Simulation summary

1. A15 V3Sb, germanium replacing antimony, on 1 of 8 sublattice sites: r²SCAN+SOC electronic density of states near the Fermi level (within about 0.4 eV) 0.810 states/eV per atom
2. SnGe3 [#25], (110) surface plane, 7.1 Å layer with hydrogen surface passivation: r²SCAN+SOC electron affinity 3.5 eV
3. melilite-type Sr2MnGe2OS6, indium replacing germanium, on 1 of 8 sublattice sites: PBEsol+DMFT (remark: not the ground state) largest screened d-shell local moment in the paramagnetic phase 4.735 μ_B, maximum instantaneous local moment of a d shell 4.765 μ_B
4. breyite (monocalcium silicate), antimony replacing silicon (site 1 of 3), on 1 of 6 sublattice sites: DFT-LDA total spin magnetic moment of the cell 1 μ_B, largest local magnetic moment (spin contribution) 0.200 μ_B
5. SrPd5Bi2 [#71], (001) surface plane, film thickness 11.5 Å: r2SCAN meta-GGA surface energy per unit area 1.0 J/m²
6. Hg3S2Se [#36], (010) surface plane, film thickness 10.9 Å: r2SCAN meta-GGA electron affinity 4.9 eV
7. Pd2CoCuIn8 [#139]: r2SCAN meta-GGA bulk elastic modulus 87 GPa
8. GdLa2O3 [#164], (10-10) surface plane, film thickness 12.2 Å: r2SCAN meta-GGA electronic density of states near the Fermi level (within about 0.2 eV) 0.341 states/eV per atom, spin polarization near the Fermi level -10.86 %
9. Ta4AlSi [P4/mcc], neutral Ta vacancy, 24-atom cell: HSE06 hybrid DFT electronic density of states near the Fermi level (within about 0.4 eV) 0.420 states/eV per atom
10. HgZn2Te3 [Cc]: HSE06 hybrid DFT theoretical width of the largest electronic gap close to E_F 1.353 eV, theoretical occupied-unoccupied gap 1.353 eV
11. Fr2LiYAt6 [#225], sulfur replacing astatine, on 1 of 24 sublattice sites: DFT (PBEsol) substitution energy E_sub 1.4 eV
12. Bi2In2GaSbSe9 [#8]: rev-vdW-DF2 ΔH_f -0.4 eV/atom
13. stannite-type Cu2ZnGeTe4, tantalum replacing copper, on 1 of 8 sublattice sites: r²SCAN+D3(BJ)-ATM substitution energy E_sub 2.2 eV
14. AgInGeO4 [#82]: DFT (PBEsol) theoretical VBM–CBM gap 0.4 eV
15. CrTiCN [#99]: r2SCAN meta-GGA (remark: doubtful) ΔH_f -0.9 eV/atom
16. AgCuF6 [#148], (11-20) surface plane, film thickness 7.9 Å: HSE06 hybrid DFT theoretical VBM–CBM gap 1.3 eV
17. Nb8Co [I4/mmm]: HSE06 hybrid DFT (remark: doubtful: it includes the strain energy of another functional's geometry) ΔH_f 0.1 eV/atom
18. Ca3Pt4Si2 [#12], (010) surface plane, film thickness 4.2 Å: optB88-vdW work function 3.6 eV
19. BaAgI3 [#12], neutral barium vacancy, supercell size: 30 atoms: SOGGA (remark: doubtful) total spin magnetic moment of the cell 0.211 μ_B, largest local magnetic moment (spin contribution) 0.079 μ_B
20. SrScPO [#26], chlorine replacing oxygen, on 1 of 8 sublattice sites: MACE-MPA-0 (machine-learned potential) substitution energy E_sub 3.1 eV
21. Ge5SiC [#44]: r2SCAN meta-GGA ΔH_f 0.3 eV/atom
22. Ba2Sr3Pd [#71]: HSE06 hybrid DFT electronic density of states near the Fermi level (within about 0.2 eV) 0.771 states/eV per atom
23. Sb6Se2Te7 [Cm]: SevenNet-0+D3(BJ) (machine-learned potential) (remark: without LO-TO splitting) highest optical phonon frequency at Γ 175 1/cm
24. Y4AgAl3, slab model of the (110) surface, film thickness ~10 Å: HISS electronic density of states near the Fermi level (within about 0.2 eV) 0.465 states/eV per atom